GaBAs<sub>2</sub> (space group P-4m2) / GGA-PBE (remark: doubtful: it includes the strain energy of another functional's geometry) / GaAs–BAs mixing energy (F-43m endmembers as reference) 192.6 meV atom⁻¹
Ga<sub>3</sub>BAs<sub>4</sub> (space group P-43m) / DFT-LDA / GaAs–BAs mixing energy (F-43m endmembers as reference) 112.9 meV atom⁻¹